{"compound": "SrCa2ZnO4", "space_group": "Cmcm", "system": "Al substituting for Zn, 1 in 4", "method": "optB88-vdW", "computed widest gap near the Fermi level [eV]": 2.976, "computed gap between filled and empty levels [eV]": 0.000}
{"compound": "tetragonal Ta2Se", "space_group": "P4/nmm", "system": "two-dimensional structure, 3-layer slab", "method": "rVV10", "density of states within about 0.2 eV of the Fermi level [states/eV per atom]": 0.734}
{"compound": "BaPdInSn2", "space_group": "I4mm", "method": "r2SCAN", "formation energy [eV per atom]": -0.67}
{"compound": "orthorhombic ordered Rb0.5K0.5C", "space_group": "Pnma", "method": "r2SCAN+D3(BJ)-ATM", "volume [Å³ per atom]": 24.8}
{"compound": "monoclinic ordered Al2Se0.5S2.5", "space_group": "Cm", "method": "rVV10", "hole mass (harmonic mean over directions) [m_e]": 0.743, "shear modulus (Hill average) [GPa]": 19.45, "Young's modulus (Hill average) [GPa]": 50.71, "highest zone-centre vibration of the computed cell [cm⁻¹]": 472.0, "energy of mixing from Al2S3 and Al2Se3 in the Cmc21 structure [meV/atom]": 11.29, "Poisson's ratio (Hill average)": 0.304}
{"compound": "cubic Au2MnMg (110)", "space_group": "Fm-3m", "system": "film 4.5 angstroms in thickness", "method": "PBEsol+SOC", "remark": "doubtful: it includes the strain energy of another functional's geometry", "surface energy [J/m²]": 1.14}
{"compound": "rhombohedral Ni2CaP2O8", "space_group": "R-3", "system": "neutral vacant Ca site (VCa), supercell size: 52 atoms", "method": "r2SCAN", "computed widest gap near the Fermi level [eV]": 2.052, "computed gap between filled and empty levels [eV]": 0.000}
{"compound": "monoclinic V2PtSe6", "space_group": "C2/m", "system": "two-dimensional structure, 1 ML", "method": "HISS", "computed band gap [eV]": 0.00}
{"compound": "trigonal SiTe", "space_group": "P-3m1", "system": "I substitutional on Te (ITe) (site 3 of 3), substituted fraction x = 1/24", "method": "LDA", "remark": "doubtful: it includes the strain energy of another functional's geometry", "substitution energy [eV]": 0.07}
{"compound": "trigonal Zn2Ni3Ti", "space_group": "P-3m1", "method": "HISS", "density of states within about 0.4 eV of the Fermi level [states/eV per atom]": 0.470}
{"compound": "orthorhombic Sn2BaO3", "space_group": "Pca21", "system": "P substitutional on O (PO) (site 2 of 3), substituted fraction x = 1/12", "method": "PBEsol+D3(BJ)", "remark": "doubtful: it includes the strain energy of another functional's geometry", "substitution energy [eV]": 4.73}
{"compound": "hexagonal Co6FeP4", "space_group": "P-6m2", "method": "r2SCAN", "remark": "not the ground state", "density of states within about 0.4 eV of the Fermi level [states/eV per atom]": 0.581, "spin polarisation near the Fermi level [%]": -39.70, "largest spin moment on one atom [μB]": 3.015}